Formula  Case  Theory  Remark  Total spin magnetisation in charge state -2 [Bohr magnetons]
Si vacancy with 2 N in place of 2 C beside it near the interface of nitrided SiO2 on the polar faces of 4H-SiC  3.2 Å into the 4H-SiC from interface 1, the Si face, (0001), of 4H-SiC against nitrided SiO2  HSE06 hybrid DFT  one site in one model  0.00